First-principles data

According to PBEsol ΔSCF on r2SCAN+rVV10 geometries, a C atom (bonded to N and 3 C; C-N 1.47 Å, C-C 1.53 Å) of intact adsorbed SiH2(NHtBu)2 on amorphous InGaZnO4 surface with OH at an areal density of 6.9 nm⁻² (surface coverage 0.43 nm⁻²) (remark: not checked against measurements; one small patch, and a learned potential made the glass; the surface is metastable, as it has a lower form; a bond of the surface opens) has a core-level C 1s binding-energy shift (relative to C bonded to N and 3 C in gaseous SiH2(NHtBu)2) of -0.90 eV.
According to HSE06 ΔSCF on r2SCAN+rVV10 geometries, a C atom (in a molecule with no bond to the surface; bonded to H, C and N; one of 2 alike) of intact adsorbed imidazole on α-cristobalite SiO2(101) with 4.9 single silanols per nm² (coverage 0.61 per nm²) (remark: not checked against measurements) has a core-level C 1s binding-energy shift (relative to C bonded to H, C and N in gaseous imidazole, a mean over 2 such atoms) of -0.27 eV.